Simulation summary

InAl2Sb3 (P3m1)
functional: DFT-PBEsol
average electron effective mass: 0.05 m_0

CsRbSn2Cl6 (P4/mmm)
functional: DFT-PBE
average electron effective mass: 0.20 m_0

Na2ZnSi2O6 (Fdd2), +2.25% uniaxial strain along [010]
functional: DFT-PBE
remark: doubtful: the differences between the cells may be largely numerical noise or rounding
average electron effective mass: 0.47 m_0

In4TeSe2S (P3m1)
functional: PBEsol+D3
remark: doubtful: the gap is so narrow that the bands may be inverted
average electron effective mass: 0.05 m_0

ordered Mg0.2Zn0.8Te (R3m)
functional: DFT-PBEsol
average electron effective mass: 0.09 m_0

calcite-type ZnCO3, at 10 GPa
functional: DFT-PBEsol
average electron effective mass: 0.72 m_0

Ba2ZrPbO6 (P4/mmm), on the lattice of Ba2TiPbO6
functional: DFT-PBE
average electron effective mass: 0.22 m_0

NaLi3C2O6 (C2/m), at 4 GPa
functional: GLLB-SC
average electron effective mass: 2.17 m_0

Mg2CdO3 (P-3m1), lattice fixed to that of Mg2ZnO3
functional: DFT (LDA)
average electron effective mass: 0.33 m_0

B4N3P (Imm2)
functional: PBE+D4
average electron effective mass: 0.32 m_0

Ba4InNbO8 (C2/m), at 12 GPa
functional: DFT (r2SCAN)
remark: doubtful
average electron effective mass: 2.21 m_0

Sc2AlGaN4 (P-1), ordering with P-1 symmetry, 80% of pairs unlike
functional: DFT-PBEsol
average electron effective mass: 0.39 m_0

BiAs5Se2Te7, sheet, on the lattice of BiSb5Se2Te7
functional: BLYP
average electron effective mass: 0.14 m_0

HfSn3O8 (I-42m)
functional: DFT-PBEsol
average electron effective mass: 0.22 m_0

PbIn2ZrO6 (R32)
functional: DFT (r2SCAN)
average electron effective mass: 0.86 m_0

ordered Zr0.25Ti0.75O2 (C222)
functional: DFT-PBE
average electron effective mass: 0.64 m_0